Computed values

Task: estimate the optB88-vdW on rev-vdW-DF2 geometries result for an ordered monolayer of the amine C10H6F17N (R-NH2 → RNH2*, R = 1H,1H,2H,2H-perfluorodecyl) on clean NiAl(110) surface (2.89 × 10¹⁴ molecules/cm², 1 per cell) (remark: not checked against measurements).
Answer: reaction energy per molecule (from the uncoated surface and the gas, negative if favourable) -2.09 eV

Q: What does rev-vdW-DF2 give for an ordered monolayer of the carboxylic acid C13H23F3O2 (R-COOH → RCOO* + H*, R = 12,12,12-trifluorododecyl, H* on a surface anion) on bare wurtzite ZnO(10-10) (2.39 molecules per nm², 2 per cell) (remark: not checked against measurements)?
A: The reaction energy per molecule (from the uncoated surface and the gas, negative if favourable) is -3.18 eV and the reaction energy per area (from the uncoated surface and the gas, negative if favourable) is -7.6 eV/nm².

Task: estimate the BEEF-vdW on rev-vdW-DF2 geometries result for an ordered monolayer of the thiol C18H38S (R-SH → RS* + H*, R = octadecyl, H* on a surface anion) on bare MgO(100) (4.55 molecules per nm², 2 per cell) (remark: not checked against measurements; protons moved, so the layer isn't quite the equation's product).
Answer: reaction energy per molecule (from the uncoated surface and the gas, negative if favourable) -1.36 eV

Q: What does rev-vdW-DF2 give for an ordered monolayer of the sulfonic acid C4H10O3S (R-SO3H → RSO3* + ½ H2, R = butyl) on pristine Al(111) (4.84 × 10¹⁴ molecules/cm², 1 per cell) (remark: not checked against measurements; a thicker slab binds a little more weakly)?
A: The reaction energy per molecule (from the uncoated surface and the gas, negative if favourable) is -2.26 eV and the reaction energy per area (from the uncoated surface and the gas, negative if favourable) is -10.9 eV/nm².

Task: estimate the rev-vdW-DF2 result for an ordered monolayer of the thiol C11H25NS (R-SH → RS* + ½ H2, R = 11-aminoundecyl) on pristine Co(0001) (5.44 × 10¹⁴ molecules/cm², 2 per cell) (remark: not checked against measurements).
Answer: reaction energy per molecule (from the uncoated surface and the gas, negative if favourable) -2.65 eV, reaction energy per area (from the uncoated surface and the gas, negative if favourable) -14.4 eV/nm² and work function of the uncoated surface 5.23 eV

Task: estimate the BEEF-vdW on rev-vdW-DF2 geometries result for an ordered monolayer of the amine C12H27N (R-NH2 → RNH2*, R = dodecyl) on bare rutile GeO2(110) (4.2 molecules per nm², 3 per cell) (remark: not checked against measurements; sensitive to the slab's thickness; not every molecule is bonded to the surface).
Answer: reaction energy per molecule (from the uncoated surface and the gas, negative if favourable) -1.85 eV

Task: estimate the BEEF-vdW on rev-vdW-DF2 geometries result for an ordered monolayer of the alkyne C10H18 (R-C≡CH → RCC* + ½ H2, R = octyl) on pristine Ir(111) (4.49 × 10¹⁴ molecules/cm², 2 per cell) (remark: not checked against measurements; a thicker slab probably binds a little more strongly).
Answer: reaction energy per molecule (from the uncoated surface and the gas, negative if favourable) -1.66 eV

Task: estimate the r2SCAN+rVV10 on rev-vdW-DF2 geometries result for an ordered monolayer of the alkyne C10H18 (R-C≡CH → RCC* + ½ H2, R = octyl) on pristine Ag(111) (5.56 × 10¹⁴ molecules/cm², 2 per cell) (remark: not checked against measurements).
Answer: reaction energy per molecule (from the uncoated surface and the gas, negative if favourable) -0.82 eV and work function of the uncoated surface 4.53 eV